Calculated properties

| formula | space group | system | functional | remark | result |
|---|---|---|---|---|---|
| rhombohedral elemental antimony | R3̄m | under biaxial strain of -0.5% in the (0001) plane | RPBE | doubtful: the k-mesh, or the interpolation on it, may be too coarse | electronic DOS in a window of about ±0.2 eV centered on the Fermi energy 0.077 states/eV per atom |
| CoPt₂Ni | Pmmm | (001) biaxial strain, ε∥ = -4.5%, ε⊥ = 0 | DFT (LDA) | - | electronic DOS in a window of about ±0.2 eV centered on the Fermi energy 1.373 states/eV per atom; mean carrier speed at the Fermi energy 2.980 10⁵ m/s; spin polarisation in the vicinity of the Fermi level -11.02 %; largest on-site spin moment 1.483 μ_B |
| ZrTaVSi6 | P2 | - | DFT (r2SCAN) | - | electronic DOS in a window of about ±0.2 eV centered on the Fermi energy 0.253 states/eV per atom |
| Zr₂MoN₃ | Immm | - | DFT-PBE | - | electronic DOS in a window of about ±0.2 eV centered on the Fermi energy 0.425 states/eV per atom |
| Co2OS | P-6m2 | at 10 GPa | DFT-PBE | doubtful | electronic DOS in a window of about ±0.2 eV centered on the Fermi energy 0.588 states/eV per atom |
| ordered Zr₀.₅Ti₀.₅Si | Pmmn | - | DFT-PBEsol | - | electronic DOS in a window of about ±0.2 eV centered on the Fermi energy 0.413 states/eV per atom |
| Li₂MgTl | Fm3̄m | - | DFT (LDA) | - | electronic DOS in a window of about ±0.2 eV centered on the Fermi energy 0.306 states/eV per atom; mean carrier speed at the Fermi energy 10.22 10⁵ m/s; ħω_p (directional average) 6.711 eV; direction-averaged ρλ 11.17 10⁻¹⁶ Ω m² |
| Hf2Zr2C3N | R-3m | -2.4% biaxial strain in the (0001) plane | DFT (LDA) | - | electronic DOS in a window of about ±0.2 eV centered on the Fermi energy 0.184 states/eV per atom |
| Ru₂CoNi | P2/m | - | DFT-PBEsol | - | electronic DOS in a window of about ±0.2 eV centered on the Fermi energy 1.595 states/eV per atom; mean carrier speed at the Fermi energy 2.321 10⁵ m/s; spin polarisation in the vicinity of the Fermi level -21.19 %; largest on-site spin moment 1.644 μ_B |
| Ti₂VCN₂ | P3̄m1 | - | SCAN | doubtful | electronic DOS in a window of about ±0.2 eV centered on the Fermi energy 0.456 states/eV per atom |
| B2 CoAl | Pm-3m | - | DFT-PBEsol | - | electronic DOS in a window of about ±0.2 eV centered on the Fermi energy 0.424 states/eV per atom; mean carrier speed at the Fermi energy 3.221 10⁵ m/s; ħω_p (directional average) 4.044 eV; direction-averaged ρλ 16.92 10⁻¹⁶ Ω m² |
| K₂WAgBr₆ | Fm3̄m | - | DFT-PBEsol | - | electronic DOS in a window of about ±0.2 eV centered on the Fermi energy 1.176 states/eV per atom |
| Ni₂PCl | P3m1 | - | DFT (r2SCAN) | - | electronic DOS in a window of about ±0.2 eV centered on the Fermi energy 0.911 states/eV per atom; spin polarisation in the vicinity of the Fermi level -67.84 %; largest on-site spin moment 0.800 μ_B |
| Hf₆CoBi₂ | P6̄2m | under biaxial strain of -3% in the (0001) plane | DFT-PBE | - | electronic DOS in a window of about ±0.2 eV centered on the Fermi energy 0.803 states/eV per atom; strain energy 26.50 meV per atom; ⟨σ∥⟩ (tension positive) -6.643 GPa |
| Y2FeAlO6 | Fm-3m | - | TPSS | - | electronic DOS in a window of about ±0.2 eV centered on the Fermi energy 0.392 states/eV per atom; spin polarisation in the vicinity of the Fermi level -100 %; largest on-site spin moment 0.859 μ_B |
| Cr₂FeRuN | P4/mmm | under 4.5 GPa | LDA (VWN) | - | electronic DOS in a window of about ±0.2 eV centered on the Fermi energy 1.167 states/eV per atom |
| ZrCoH3 | Cmcm | - | DFT-PBEsol | - | electronic DOS in a window of about ±0.2 eV centered on the Fermi energy 0.445 states/eV per atom; spin polarisation in the vicinity of the Fermi level 4.31 %; largest on-site spin moment 0.423 μ_B |
| ZnZr2NiIn | Cmmm | at 2.5 GPa | DFT (LDA) | - | electronic DOS in a window of about ±0.2 eV centered on the Fermi energy 0.584 states/eV per atom |
| PdNiB2 | Pmn21 | on the lattice of FeNiB2 | AM05 | - | electronic DOS in a window of about ±0.2 eV centered on the Fermi energy 0.331 states/eV per atom |
| TiSSe | - | 2D slab, in-plane uniaxial ε = +1.5%, ⊥ shortest lattice translation | DFT (r2SCAN) | - | electronic DOS in a window of about ±0.2 eV centered on the Fermi energy 0.106 states/eV per atom; strain energy 1.190 meV per atom; uniaxial stress as force per unit width (positive for tension) 1.058 N/m |
| RbCu₄Te₃ | P4/mmm | under biaxial strain of +3% in the (001) plane | DFT-PBEsol | - | electronic DOS in a window of about ±0.2 eV centered on the Fermi energy 0.330 states/eV per atom; strain energy 3.046 meV per atom; ⟨σ∥⟩ (tension positive) 0.671 GPa |
| Ti4MoAl3 | Cm | -1% biaxial strain in the (100) plane | DFT (r2SCAN) | - | electronic DOS in a window of about ±0.2 eV centered on the Fermi energy 0.735 states/eV per atom; strain energy 2.667 meV per atom; ⟨σ∥⟩ (tension positive) -2.194 GPa |
| zirconium(IV) telluride (ZrTe₂) | P3̄m1 | - | vdW-DF | - | electronic DOS in a window of about ±0.2 eV centered on the Fermi energy 0.222 states/eV per atom; mean carrier speed at the Fermi energy 3.705 10⁵ m/s |
| ordered TiSe₁.₅Te₀.₅ | P3m1 | at the lattice parameters of Mo₂Se₃Te | rev-vdW-DF2 | - | electronic DOS in a window of about ±0.2 eV centered on the Fermi energy 0.621 states/eV per atom |